DFT results

* beta-SiC, aluminum substituting for silicon, 1-in-27 replacement: DFT-HSE06 (remark: doubtful) total magnetization of the cell 0.249 Bohr magnetons, largest atomic spin magnetic moment 0.022 Bohr magnetons
* ScAlN₂ in Pna2₁, orthorhombic, neutral aluminum vacancy defect, supercell of 32 atoms: DFT-PBE total magnetization of the cell 3 Bohr magnetons, largest atomic spin magnetic moment 0.425 Bohr magnetons
* Ba₂SrSn₃O₉ in P4/mmm, tetragonal, iron substituting for tin (site 1 of 2), 1-in-6 replacement: DFT-PBEsol (remark: doubtful) total magnetization of the cell 3.998 Bohr magnetons
* In₃GaSe₂S₂ in P3m1, trigonal, zinc substituting for gallium, 1-in-4 doping, with -3% equibiaxial strain parallel to (0001): PBE+D3(BJ) (remark: doubtful: the moment doesn't fit the electron count, so bands are partly filled on this k-mesh) total magnetization of the cell 0.555 Bohr magnetons, largest atomic spin magnetic moment 0.029 Bohr magnetons
* GeSi₂N₄ in Imma, orthorhombic, carbon substituting for nitrogen (next to 1 Ge and 3 Si), 1-in-16 replacement: DFT-r2SCAN total magnetization of the cell 0.999 Bohr magnetons, largest atomic spin magnetic moment 0.313 Bohr magnetons
* MgAl₂S₂Se₂ in R3̄m, rhombohedral, iodine substituting for selenium, -2.4% biaxial strain in the (0001) plane (indexed on the ordered cell), 12.5% I doping: DFT (LDA) (remark: doubtful: the moment doesn't fit the electron count, so bands are partly filled on this k-mesh) total magnetization of the cell 0.556 Bohr magnetons, largest atomic spin magnetic moment 0.099 Bohr magnetons
* M'-type YTaO₄, nitrogen substituting for oxygen (3-fold site), N doping level: 12.5%: DFT-PBE total magnetization of the cell 1 Bohr magnetons, largest atomic spin magnetic moment 0.545 Bohr magnetons
* Sr₂Co₂O₅ in P4/mmm, tetragonal, neutral cobalt vacancy defect (14-fold site), supercell of 36 atoms: SCAN total magnetization of the cell 20.12 Bohr magnetons, largest atomic spin magnetic moment 2.605 Bohr magnetons
* HfSSe in P3m1, trigonal, bromine substituting for sulfur, 1-in-9 replacement: DFT-r2SCAN (remark: doubtful) total magnetization of the cell 0.005 Bohr magnetons, largest atomic spin magnetic moment 0.000 Bohr magnetons
* monoclinic WO₃ in P2₁/c, monoclinic, vanadium substituting for tungsten (site 1 of 2), 1-in-8 replacement: DFT-PBEsol (remark: doubtful) total magnetization of the cell 0.333 Bohr magnetons, largest atomic spin magnetic moment 0.065 Bohr magnetons
* ZnAl₂SiO₆ in P3̄m1, trigonal, niobium substituting for silicon, 1-in-4 replacement: PBE+D3(BJ) (remark: doubtful: the moment doesn't fit the electron count, so bands are partly filled on this k-mesh) total magnetization of the cell 1.221 Bohr magnetons, largest atomic spin magnetic moment 0.915 Bohr magnetons
* GeSi₅N₈ in R3̄m, rhombohedral, neutral silicon vacancy defect (4-fold site), supercell of 28 atoms: PBEsol+D3(BJ) total magnetization of the cell 0.001 Bohr magnetons, largest atomic spin magnetic moment 0.001 Bohr magnetons
* CdZn₂Se₃ in P3m1, trigonal, neutral cadmium vacancy defect (site 1 of 2), supercell of 48 atoms: vdW-DF-cx (remark: doubtful) total magnetization of the cell 0.030 Bohr magnetons
* monoclinic InGaO₃ in C2/m, monoclinic, zinc substituting for gallium, Zn doping level: 25%: DFT-PBEsol total magnetization of the cell 1 Bohr magnetons, largest atomic spin magnetic moment 0.192 Bohr magnetons
* NaLiNb2O6 in R3, Zn substituting for Li, 1 in 4: LDA+U (remark: doubtful) total magnetization of the cell 0.022 Bohr magnetons, largest atomic spin magnetic moment 0.004 Bohr magnetons
* MnS in R3̄m, rhombohedral, iron substituting for manganese, 1-in-14 replacement: DFT-PBE total magnetization of the cell 1 Bohr magnetons, largest atomic spin magnetic moment 4.075 Bohr magnetons
* 2H-MoS₂, iron substituting for molybdenum, 1-in-8 replacement: PBE+D3(BJ) total magnetization of the cell 2 Bohr magnetons, largest atomic spin magnetic moment 1.776 Bohr magnetons
* WSe2, Nb substituting for W in a sheet, 25% Nb: DFT-PBEsol (remark: doubtful) total magnetization of the cell 0.271 Bohr magnetons, largest atomic spin magnetic moment 0.056 Bohr magnetons
* chalcopyrite MgSiN₂, aluminum substituting for silicon, Al doping level: 12.5%: DFT-HSE06 (remark: doubtful) total magnetization of the cell 1 Bohr magnetons
* SiGe₃C₄ in P4̄3m, cubic, antimony substituting for silicon, 1-in-4 replacement: optB88-vdW (remark: doubtful) total magnetization of the cell 0.476 Bohr magnetons, largest atomic spin magnetic moment 0.015 Bohr magnetons
* Na₂PdC₂ in P3̄m1, trigonal, rhodium substituting for palladium, 1-in-6 replacement: rSCAN total magnetization of the cell 1 Bohr magnetons, largest atomic spin magnetic moment 0.674 Bohr magnetons
* PbBi₂TiO₆ in R3, rhombohedral, neutral bismuth vacancy defect (site 1 of 2), supercell of 30 atoms: vdW-DF-C09 (remark: doubtful) total magnetization of the cell 0.000 Bohr magnetons, largest atomic spin magnetic moment 0.000 Bohr magnetons
* GaAl₂PAs₂ in Pm, monoclinic, neutral interstitial phosphorus, supercell of 24 atoms: r2SCAN+D3(BJ) (remark: doubtful: the moment doesn't fit the electron count, so bands are partly filled on this k-mesh) total magnetization of the cell 0.877 Bohr magnetons, largest atomic spin magnetic moment 0.124 Bohr magnetons
* W₂SSe₃ in P3̄m1, trigonal, neutral tungsten vacancy defect (next to 6 Se), supercell of 36 atoms: rev-vdW-DF2 (remark: doubtful) total magnetization of the cell 0.316 Bohr magnetons, largest atomic spin magnetic moment 0.034 Bohr magnetons